DFT results

Compound & Space group & System & Functional & Remark & Result \\
\hline
amorphous InGaZnO4 with 6.9 OH per nm² & - & aniline adsorbed, 1.16 nm² cell & r2SCAN+rVV10 & one patch of a glass that a learned potential made; the slab has a lower form & change in the cell's dipole moment on adsorption (positive if its positive end points outward) 0.34 e Å; zero-point correction to the adsorption energy 0.09 eV; harmonic entropy of adsorption (250 °C, 1 bar) -196 J/(mol K) \\
aminated (001) surface of monoclinic HfO$_{2}$ with 3.8 bridging NH$_{2}$ and 3.8 bridging OH groups per nm² & - & C atom (in C5H7O2; bonded to 3 H and C; one of 2 alike) of reacted acetylacetone (enol) (split into C5H7O2 (on Hf) and H (on N)), adsorbate coverage of 0.95 per nm² & PBEsol ΔSCF on r2SCAN+rVV10 geometries & its lab check passed, but had no case like this; the surface is metastable, as it has a lower form; other products may be lower & core-level C 1s binding energy (from the vacuum level of the adsorbate-free surface, calibrated to one measured line) 289.93 eV \\
surface reaction CH$_{3}$NH$_{2}$(ads) → CH$_{2}$NH$_{2}$(ads) + H(ads) on ScSi(010) with mixed Sc/Si termination (c < a < b) & - & - & r2SCAN+rVV10//rev-vdW-DF2 & the same calculation in rev-vdW-DF2 missed its lab check & energy of the transition state relative to the gas-phase reactant 0.02 eV \\
neutral Li atom interacting with a neutral S atom in vacuum & - & head-on impact, CM-frame energies, lowest electronic state obtained & scalar-relativistic MP2 & not checked against measurements & distance of closest approach (at 1 eV) 1.442 Å; distance of closest approach (at 3 eV) 1.341 Å; distance of closest approach (at 10 eV) 1.133 Å; distance of closest approach (at 30 eV) 0.849 Å; distance of closest approach (at 100 eV) 0.585 Å; distance of closest approach (at 300 eV) 0.3984 Å \\
Hf–O bond cleavage by H$_{3}$PO$_{4}$ in the hafnium silicate cluster model HfF$_{3}$-OSi(OH)$_{3}$ in aqueous solution & - & 3 additional explicit H₂O, etchant at 1 mol L⁻¹, path starting with binding of the new group at the metal center & ωB97M-V/C-PCM//B3LYP-D4 & this method missed its lab check; no saddle was found, so a constrained structure stands in for it; includes the metal's uptake of water; the metal may hold too few waters; forms with a further bridge, which can be much lower, were left out & Gibbs energy of the first transition state relative to the separated reactants (Hf-O forms, 25 °C) -42.2 kJ/mol; Gibbs energy of the fourth transition state relative to the separated reactants (Hf-O breaks, 25 °C) -53.5 kJ/mol \\
an extra Zn atom in amorphous Al2SiO5 & - & charge +2, Fermi level at mid-gap, mean over cells' lowest sites & DD-PBE0 on r2SCAN geometries & not checked against measurements; a learned potential made the glass & solution energy (against a free Zn atom) -1.67 eV \\
a-In–Ga–Zn–O with cation ratio In:Ga:Zn = 3:1:1 & - & O atom (bonded to 3 In and 1 Ga at 2.10 to 2.27 Å), defect-free, melt-quenched sample 1 & r2SCAN with semicore states & such values missed their lab check; a learned potential made the glass & quadrupole coupling C_Q of ¹⁷O -1.09 MHz \\
Fe in place of Al at the 180° domain wall on (11-20) in wurtzite AlN & - & the armchair inversion boundary, charge 0, one defect per 107 Å² of wall & r2SCAN+rVV10 & - & shortest bond of Fe (at its best place at the wall) 1.95 Å; Bader charge of Fe (at its best place at the wall) 1.53 e; magnetic moment of Fe (at its best place at the wall) 3.88 μB; shortest bond of Fe (in its preferred domain) 1.95 Å; Bader charge of Fe (in its preferred domain) 1.53 e; magnetic moment of Fe (in its preferred domain) 3.88 μB \\
bond-breaking step that turns adsorbed CHC into adsorbed C2 plus hydrogen adatom on Al/Ni-terminated NiAl(110) & - & - & harmonic transition-state theory on optB88-vdW//rev-vdW-DF2 & the same calculation in rev-vdW-DF2 missed its lab check on barriers & log10 of the forward rate constant in s⁻¹ (200 °C) 0.5; log10 of the forward rate constant in s⁻¹ (300 °C) 2.7; log10 of the forward rate constant in s⁻¹ (400 °C) 4.3; log10 of the backward rate constant in s⁻¹ (300 °C, per site at unit coverages) 4.4 \\
B(ads) on Pt(111) & - & - & rev-vdW-DF2 & - & shortest bond from adsorbate B to surface Pt 1.98 Å \\
gas-phase protolysis Mo(CH2CHCH2)Cp(CO)2 + N2H4 → Mo(CH2CHCH2)(NH2NH)(CO)2 + CpH & - & - & r2SCAN-D4//ωB97X-D3(BJ) & the same calculation in ωB97M-V missed its lab check on transition metals' reaction enthalpies & reaction enthalpy at 298 K 116.2 kJ/mol \\
the third transition state in the aqueous cleavage of the Si-O bond of SiH2(OH)-OSiH3 (a cluster model of hydrogen silsesquioxane) by HF with H3O⁺ & - & 3 further explicit waters, etchant at 1 mol/L, its parts already together, associative path; at this point: H transfer & B3LYP-D4/C-PCM & - & Si-O distance (bond to the leaving group) 1.869 Å; magnitude of the imaginary frequency 293 cm-1 \\
corundum-type Ga$_{2}$O$_{3}$ & - & Ti$_{i}$ & HSE06 & - & distance from the Ti atom to its nearest neighbour, O (charge +3) 2.00 Å; distance from the Ti atom to its nearest neighbour, O (charge +2) 2.00 Å \\
monoclinic ZrO$_{2}$ & P2$_{1}$/c & O$_{i}$–H$_{i}$, charge 0, spin 1/2, about C1 symmetry, nucleus: Zr with 8 O at 2.10 to 2.40 Å, 2.21 Å from the atom with the most spin & r2SCAN on HSE06 geometries & this charge is never the stable one; the isotropic part lacks core polarization; in a test radical the isotropic part was over 25% off the all-electron value & axial ⁹¹Zr hyperfine coupling b (A∥ = a + 2b) 0.52 MHz \\
Cl-terminated Si(001)-(2×1) with one subsurface C atom directly below the reaction site & - & reaction GeH4(g) + Cl* → H* + GeH3Cl(g) (exchange with a surface group; the two bonds swap partners) at a surface Si atom, periodic surface cell, 2.36 nm² & transition-state theory on RPBE//r2SCAN+rVV10 & not checked against measurements & log10 of the rate of crossing the barrier in s⁻¹ (from the gas at 1 Torr, per free site, 400 °C) -14.1; log10 of the rate of crossing the barrier in s⁻¹ (from the gas at 1 Torr, per free site, 600 °C) -10.2; log10 of the rate of crossing the barrier in s⁻¹ (from the gas at 1 Torr, per free site, 800 °C) -7.7; log10 of the rate of crossing the barrier in s⁻¹ (from the gas at 1 Torr, per free site, 1000 °C) -6.0 \\
amorphous BN with sp² bonding & - & one Kr atom, in one cell's bottleneck window, ringed by 8 boron and 8 nitrogen atoms, centered 2.02 Å from the nearest atom of the unperturbed matrix, closest approach 2.48 Å between krypton and boron & rev-vdW-DF2 on r2SCAN+rVV10 geometries & not checked against measurements; the glass is a bond-switching model & barrier to permeation (highest point of the easiest path through the glass, relative to the free gas) 2.76 eV; barrier to diffusion (highest point of the easiest path through the glass, relative to the lowest site) 2.44 eV \\
bare wurtzite ZnO(10-10) & - & ligand transfer O* + CCl4 → O-CCl3* + Cl*, which hands Cl to a top Zn atom (originally bonded to 3 O), 1.34 nm² cell & RPBE//r2SCAN+rVV10 & not checked against measurements & adsorption energy before reaction (negative if bound) 0.17 eV \\
gas-phase dissociative ionization e⁻ + pyrimidine → C4H3N2⁺ (SMILES [c]1cncnc1) + H + 2 e⁻ & - & - & CCSD(T)//ωB97X-D3(BJ) & - & thermochemical threshold energy at 0 K 13.69 eV \\
clean (0001) facet of Ru & - & HfI4 adsorbed on a full inhibitor layer of 3-hexyne (bound by hexyne → C6H9* + ½ H2; 3.2 per nm²), less one molecule per cell,, simulation cell cross-section 1.57 nm² & transition-state theory on optB88-vdW//r2SCAN+rVV10 & not checked against measurements; it binds more strongly between the inhibitors; with estimated vibrations & log10 of the rate constant of molecular desorption in s⁻¹ (150 °C) 11.2; log10 of the rate constant of molecular desorption in s⁻¹ (250 °C) 12.5 \\
H2O adsorbed on amorphous Si3N4 with 4.3 F and 4.3 NH per nm² & - & coverage 0.86 per nm², intact & r2SCAN+rVV10 & not checked against measurements; one small patch, and a learned potential made the glass; the surface is metastable, as it has a lower form; at best metastable, as a reacted form is lower in r2SCAN+rVV10 & adsorption energy (negative if bound) -0.62 eV \\
a-SiO$_{2}$ with a surface OH coverage of 4.1 per nm² & - & reaction O-H* + Hf(NO3)4 → O-Hf(NO3)3* + HNO3 at a full inhibitor layer of (dimethylamino)trimethylsilane (bound by SiMe3(NMe2) + H* → SiC3H9* + C2H7N; 2.8 per nm²), 1.45 nm² slab cell, gas phase at 10 Pa & transition-state theory on HSE06-D3(BJ)//r2SCAN+rVV10 & not checked against measurements; one patch of a glass that a learned potential made; the slab has a lower form; with estimated vibrations & log10 of the rate constant of the reaction from the adsorbed state in s⁻¹ (250 °C) -12.0 \\
(Al, Ta) co-doped rutile TiO$_{2}$ with 1 Al and 1 Ta on Ti sites in 8 formula units & - & lowest-energy configuration found, (101) film epitaxially strained to RuO$_{2}$, space group P1, ideal rutile axes, single domain at 0 K and constant strain & r2SCAN+rVV10 with PBEsol's Born charges and ε∞ & this method missed its lab check; for one orientation of the dopants; undoped rutile TiO2 comes out much too soft & lowest principal static permittivity 71.2; middle principal static permittivity 84.5; highest principal static permittivity 148 \\
bare Cu(111) facet & - & reaction MoO2Cl2 → MoO2Cl* + Cl* (dissociative adsorption), periodic surface cell, 0.88 nm² & RPBE//r2SCAN+rVV10 & not checked against measurements & adsorption energy before reaction (negative if bound) 0.49 eV; reaction energy (from the separated reactants to the product) 0.26 eV; reaction energy (from the separated reactants to the product, at the best site found) 0.18 eV \\
amorphous In-Ga-Zn oxide (In:Ga:Zn = 1:1:2) & - & O atom (bonded to 1 In, 1 Ga and 1 Zn; 3.19 Å from the defect) at an O vacancy holding one H (charge -1; as H on metal; the missing O was bonded to 1 In and 2 Zn; nearest metals Zn at 1.6 Å, Zn at 1.9 Å, In at 2.0 Å, Zn at 3.0 Å and Zn at 3.1 Å) & r2SCAN & such values missed their lab check; a learned potential made the glass; it may ionize in a larger cell; metals trap two of the electrons, and in HSE06 such forms are almost never as stable as charge +1 & quadrupole coupling C_Q of ¹⁷O 4.34 MHz; field-gradient asymmetry η 0.87 \\